Crystal, Space group, Theory, Atomic volume [A^3/atom]
CsBe4P3, "P4/mmm, no. 123", MACE-MPA-0 (machine-learned potential), 17.0